DFT results

HSE06 gives LaFe3O6 [P3m1] (remark: not the ground state) a maximum local spin moment of 4.081 μB.

PBEsol predicts that In5P3Sb2 [Cm] (+3.6% biaxial strain in the (001) plane) has a unit cell dimension a of 14.86 Å, a b lattice parameter of 4.494 Å, a lattice parameter c of 10.59 Å, a crystal density of 5.068 g/cm³, a mean NN distance of 2.631 Å and a shortest bond length from P to its first coordination sphere of 2.556 Å.

vdW-DF-C09 gives In3GaAl2N6 [P3m1] a harmonic mean of the directional hole effective masses of 0.335 m0.

PBE+D3(BJ) predicts that NbWMo2S8 [P-6m2] (0.5 GPa) has a unit cell dimension a of 3.181 Å, a lattice parameter c of 23.85 Å, a crystal density of 5.760 g/cm³, a mean NN distance of 2.415 Å, a shortest bond length from W to its first coordination sphere of 2.412 Å and a longest W–neighbour distance in the first coordination sphere of 2.412 Å.

r²SCAN gives WVCN [Pm] (on the lattice of WNbCN) a mean NN distance of 2.034 Å and an average distance from the V site to its first coordination shell of 2.156 Å.

vdW-DF-cx predicts that a sheet of PbFI (-1.5% biaxial strain in its plane) has a strain-induced change in total energy of 2.399 meV/atom and a mean in-plane stress (σxx + σyy)/2 (negative in compression) of -0.927 N/m.

PBE gives MgZnO2 [P3m1] (+2% isotropic strain within the (0001) plane) a relative change in the (0001) interplanar spacing of -2.207 %.

PBE+D3(BJ) gives K2BiSbF12 [Cmmm] an average volume per atom of 17.9 A^3/atom.